Calculated properties

Ta2NbN3 [P-6] (-0.75% biaxial strain in the (10-10) plane) was studied in SevenNet-l3i5 (machine-learned potential), where its E(ε) − E(0) equals 1.798 meV per atom and its avg. in-plane stress (+ = tension) equals -3.275 GPa. Al2PSb [R3m] (-2% biaxial strain in the (0001) plane) was studied in r2SCAN+rVV10, where its E(ε) − E(0) equals 9.776 meV per atom and its avg. in-plane stress (+ = tension) equals -3.250 GPa. MoSSe [#186] ((0001)-plane biaxial strain: +0.8%) was studied in rev-vdW-DF2, where its E(ε) − E(0) equals 1.810 meV per atom and its avg. in-plane stress (+ = tension) equals 1.844 GPa. Within optB86b-vdW, In2AlAs3 [P3m1] (-3.6% uniaxial strain along [11-20]) is found to have an E(ε) − E(0) of 8.780 meV per atom and a tension-positive uniaxial stress of -2.936 GPa. Within PET-MAD-S 1.6 (machine-learned potential), YRe₂SiC [#63] (+1.5% [001]/[010] shear strain) is found to have an E(ε) − E(0) of 0.914 meV per atom and a shearing stress (τ) of 1.238 GPa. Within Tersoff (force field), Ge-IV ((111)-plane biaxial strain: -3%) is found to have an E(ε) − E(0) of 16.37 meV per atom and an avg. in-plane stress (+ = tension) of -4.235 GPa. antifluorite Mg₂Sn (+1.5% [001]/[110] shear strain) was studied in PET-OMAD-S (machine-learned potential), where its E(ε) − E(0) equals 0.456 meV per atom and its shearing stress (τ) equals 0.376 GPa. Within PBE+SOC, B8 BaO ((0001)-plane biaxial strain: -0.5%) is found to have an E(ε) − E(0) of 0.528 meV per atom and an avg. in-plane stress (+ = tension) of -0.820 GPa. Within rev-vdW-DF2, W3MoS2Se6 [P3m1] (-1% uniaxial strain along [1-100]) is found to have an E(ε) − E(0) of 1.207 meV per atom and a tension-positive uniaxial stress of -1.918 GPa. Within GGA-PBEsol, HfSnO₄ [#14] (+3% uniaxial deformation along [001], cell otherwise fixed) is found to have an E(ε) − E(0) of 9.781 meV per atom and a tension-positive uniaxial stress of 8.712 GPa. Within MACE-MPA-0 (machine-learned potential), cubic perovskite KNiF₃ [#221] ((001)-plane biaxial strain: -0.75%) (remark: not the ground state) is found to have an E(ε) − E(0) of 0.647 meV per atom and an avg. in-plane stress (+ = tension) of -1.052 GPa. Within MACE-MPA-0 (machine-learned potential), RuNbO₄ [#65] (ε_[100] = +3.6%, uniaxial) is found to have an E(ε) − E(0) of 11.34 meV per atom and a tension-positive uniaxial stress of 8.632 GPa. Within MACE-MPA-0 (machine-learned potential), Ga₂PAs [#26] (+3.6% uniaxial deformation along [010], cell otherwise fixed) is found to have an E(ε) − E(0) of 11.02 meV per atom and a tension-positive uniaxial stress of 4.241 GPa. In₅GaAs₆ [#6] ((010)-plane biaxial strain: -0.75%) was studied in PET-OMAD-S (machine-learned potential), where its E(ε) − E(0) equals 0.974 meV per atom and its avg. in-plane stress (+ = tension) equals -0.768 GPa. Within GGA-PBE, W₃Mo₅N₈ [#156] ((0001)-plane biaxial strain: +3%) is found to have an E(ε) − E(0) of 29.83 meV per atom and an avg. in-plane stress (+ = tension) of 15.29 GPa. CsFeS2 [Immm] (-3% biaxial strain in the (001) plane) was studied in SevenNet-0 (machine-learned potential), where its E(ε) − E(0) equals 6.232 meV per atom and its avg. in-plane stress (+ = tension) equals -1.182 GPa. Within GGA-PBE, HfMoN₂ [#164] ((0001)-plane biaxial strain: -1.5%) is found to have an E(ε) − E(0) of 9.073 meV per atom and an avg. in-plane stress (+ = tension) of -8.570 GPa. Within CHGNet 0.3.0 (machine-learned potential), TcN [#194] (under biaxial strain of +2.4% in the (0001) plane, other dimensions fixed) is found to have an E(ε) − E(0) of 19.52 meV per atom and an avg. in-plane stress (+ = tension) of 12.68 GPa. Mg2Zn2S3Se [Amm2] (-1% biaxial strain in the (100) plane) was studied in PET-OMat-S+D3(BJ) (machine-learned potential), where its E(ε) − E(0) equals 1.519 meV per atom and its avg. in-plane stress (+ = tension) equals -1.135 GPa. Within GGA-PBE, RbKSn₂O₃ [#166] ((0001)-plane biaxial strain: +0.5%) is found to have an E(ε) − E(0) of 0.339 meV per atom and an avg. in-plane stress (+ = tension) of 0.448 GPa. Within vdW-DF-cx, 2H-MoTe₂ (ε_[112̄0] = +1%, uniaxial) is found to have an E(ε) − E(0) of 0.950 meV per atom and a tension-positive uniaxial stress of 1.079 GPa. Within PET-OMat-S (machine-learned potential), rhodochrosite (MnCO₃) ((0001)-plane biaxial strain: -2%) is found to have an E(ε) − E(0) of 5.912 meV per atom and an avg. in-plane stress (+ = tension) of -4.196 GPa. Sr₂ZrTiO₆ [#225] (ε_[001] = -3%, uniaxial) was studied in rigid-ion Morse (force field), where its E(ε) − E(0) equals 9.563 meV per atom and its tension-positive uniaxial stress equals -8.158 GPa. Li₃Ni₃TeO₈ [#166] ((0001)-plane biaxial strain: -2.4%) was studied in SevenNet-0 (machine-learned potential), where its E(ε) − E(0) equals 8.378 meV per atom and its avg. in-plane stress (+ = tension) equals -5.771 GPa. Hf2GeSiO8 [Pm] (+3% shear strain between [001] and [010]) was studied in PET-OMat-S (machine-learned potential), where its E(ε) − E(0) equals 3.555 meV per atom and its shearing stress (τ) equals 3.523 GPa. Within PBE+D3(BJ), Nb₂S₂TeSe [#160] (under biaxial strain of +1.5% in the (0001) plane, other dimensions fixed) (remark: doubtful) is found to have an E(ε) − E(0) of 5.422 meV per atom. Within rev-vdW-DF2, Al₂B₄N₅P [#8] ((001)-plane biaxial strain: -0.8%) is found to have an E(ε) − E(0) of 1.283 meV per atom and an avg. in-plane stress (+ = tension) of -2.168 GPa. Within GGA-PBE, Zn₂Al₅ [#12] ((001)-plane biaxial strain: +1.5%) (remark: doubtful) is found to have an E(ε) − E(0) of 2.543 meV per atom. Ba₂ZrTiO₆ [#225] ((001)-plane biaxial strain: +1%) was studied in PET-OMat-S (machine-learned potential), where its E(ε) − E(0) equals 2.634 meV per atom and its avg. in-plane stress (+ = tension) equals 2.937 GPa. Within MACE-MPA-0 (machine-learned potential), Si₂CGe [#160] (+1% uniaxial deformation along [0001], cell otherwise fixed) (remark: doubtful: it relaxed to a cell whose proportions differ from the given one's by over 8%) is found to have an E(ε) − E(0) of 1.007 meV per atom and a tension-positive uniaxial stress of 2.103 GPa. Within PBEsol+D3, In2Ga2SSe3 [P3m1] (-2% uniaxial strain along [11-20]) is found to have an E(ε) − E(0) of 2.267 meV per atom and a tension-positive uniaxial stress of -1.451 GPa. Within GGA-PBEsol, Au4Ag5Sn3 [P3m1] (-2.4% biaxial strain in the (0001) plane) (remark: doubtful) is found to have an E(ε) − E(0) of 11.69 meV per atom.